## amorphous InGaZnO4, O atom (neighbours In at 2.12 Å (which has 4 O), Ga at 2.12 Å (6 O), In at 2.13 Å (6 O), In at 2.42 Å (6 O); 2.21 Å from the defect) at an O vacancy (charge +2; the missing O was bonded to 3 In and 1 Ga; nearest metals In at 2.1 Å, Ga at 2.3 Å, In at 2.5 Å, In at 3.0 Å and Ga at 3.3 Å), 1 eV broadening, energy scale calibrated to ZnO's measured peak
r2SCAN with a full core hole results
remark: not checked against measurements; a learned potential made the glass; includes a lasting rearrangement of the glass
cross section at the 1st of 2 maxima in the O K-edge NEXAFS spectrum: 1.00 Mb
oxygen K-edge photoabsorption cross section at peak 2 of 2: 0.46 Mb